Computed values

## Mg₄Co₃RhSi₂ (Amm2)
r²SCAN results
average bond length from Rh to its 3 closest atoms: 2.340 Å